[r²SCAN+rVV10 with spin–orbit coupling] Os on Mo's site in free-standing monolayer 2H-MoSe2 (remark: such values missed their lab check): transition level above valence band (+2/+1) = -0.21 eV, transition level below conduction band (+2/+1) = 1.67 eV, transition level relative to the vacuum level (+2/+1) = -5.69 eV, transition level above valence band (+1/0) = 0.56 eV, transition level below conduction band (+1/0) = 0.90 eV, transition level relative to the vacuum level (+1/0) = -4.92 eV
[HSE06 ΔSCF] amorphous SiO2 on an amorphous InGaZnO4 substrate (structural model 2), O atom (bonded to 1 Si at 1.59 Å and 1 In at 2.05 Å with an angle of 128°; 1.8 Å into the amorphous SiO2 from the interface) in a stack (remark: atoms' shifts narrowly missed their lab check; one small model of the interface; includes this model's interface dipole): core-level O 1s binding-energy shift (relative to the mean line inside the amorphous InGaZnO4) = -0.35 eV
[r2SCAN meta-GGA] zircon (ZrSiO4), interstitial F atom, in the lowest form on its migration path (remark: a rival form or path lies close; not checked against measurements): relaxation volume (charge -1, Fermi level at the valence band top) = 3.4 Å³, relaxation volume (charge -1, Fermi level at the conduction band bottom) = -1.0 Å³
[ωB97M-V//PBE0-D3(BJ)] gas-phase reaction SnMe(NMe2)3 + NH3 → SnMe(NH2)(NMe2)2 + HNMe2 (remark: not checked against measurements): reaction enthalpy at 298 K = 1.6 kJ/mol, Gibbs energy of reaction at 298 K and 1 bar = -8 kJ/mol, Gibbs energy of reaction at 500 K and 1 bar = -16 kJ/mol, Gibbs energy of reaction at 700 K and 1 bar = -25 kJ/mol
[rev-vdW-DF2] CHCHCHCHCHC adsorbed on N/Ti-terminated TiN(100): net Bader charge on the adsorbate = -0.84 e, work function change on adsorption (one adsorbate per 1.07 nm²) = 0.53 eV, highest harmonic wavenumber of the adsorbate = 3038 cm-1
[r²SCAN+rVV10//rev-vdW-DF2] CHCHC(C)O* + O* → CCHC(C)O* + OH* step on the (321) surface of Mo (remark: the same calculation in rev-vdW-DF2 missed its lab check): activation barrier from the separately adsorbed reactants = 1.30 eV
[DFT (PBEsol)] 2-atom W nanocluster on the CH3-capped Si(111) surface, one CH3 per top Si atom, lowest form found, unreacted with the surface (remark: the same calculation in r2SCAN+rVV10 missed its lab check): energy per atom relative to the bulk metal = 6.09 eV, binding energy per atom against free atoms (positive if bound) = 3.05 eV
[PBEsol (partly with r²SCAN force constants) + T-matrix and Boltzmann transport] wurtzite ZnO [P63mc], Bi on Zn's site, charge +1, no free-carrier scattering, 1e20 defects/cm³ (remark: the same calculation in r2SCAN missed its lab check on dopants that give free carriers; the defect's scattering is probably a little low; the longest shear waves are probably too slow): mean phonon-defect scattering rate (0.5 THz) = 0.38 ns⁻¹, mean phonon-defect scattering rate (1 THz) = 15 ns⁻¹
[rev-vdW-DF2] one rhenium atom on free-standing monolayer 1H-TaS2 with one tantalum vacancy (remark: not checked against measurements; the top is a crossing of two electronic states; a trap on the path costs more to leave; leaving the opening costs more): barrier to pass through the sheet from where it lands = 0.02 eV
[DD-PBE0 on HSE06 geometries] m-HfO2, Fe-on-Hf substitution, charge +1, spin 5/2, about C1 symmetry, nucleus: Fe with 6 O at 1.80 to 2.21 Å, part of the defect and with the most spin (remark: transition-metal guests' couplings missed their lab check; the orbital term is left out, and may be large): isotropic ⁵⁷Fe hyperfine coupling a = -11.2 MHz, axial ⁵⁷Fe hyperfine coupling b (A∥ = a + 2b) = 2.49 MHz
[scalar-relativistic LDA] an isolated pair of neutral Be and Pb atoms, lowest electronic state found, relative to the separate atoms (remark: not checked against measurements): interaction energy (0.15 Å apart) = 9424.5 eV, interaction energy (0.2 Å apart) = 5248.4 eV, interaction energy (0.25 Å apart) = 3258.9 eV, interaction energy (0.3 Å apart) = 2157.4 eV, interaction energy (0.35 Å apart) = 1477.0 eV, interaction energy (0.4 Å apart) = 1040.0 eV
[rev-vdW-DF2] tmm adsorbed on Ru(0001), tmm: trimethylenemethane (remark: this method missed its lab check): formation energy (against CH4(g) and H2(g)) = 2.09 eV